DFT results

When AcGaN (space group R-3m) is calculated with r2SCAN, the magnetic moment is 0.0 μB per atom.
We ran r²SCAN+rVV10 on Co2Si (space group Pnma) and found that its magnetic moment is 0.5 μB per atom.